Computed values

According to DFT-LDA, YAgS₂ (P-42₁m) has an E_f of -1.54 eV per atom.
At the PET-OMat-S (machine-learned potential) level, Co₈LiZn₃Ge₄ (I4/mmm) shows an E_f of -0.11 eV per atom.
According to GAM, Ba₂UCoO₆ (Fm-3m) has an E_f of -2.31 eV per atom.
According to MACE-MPA-0 (machine-learned potential), Zr4Mn (I4/m) has an E_f of -0.02 eV per atom.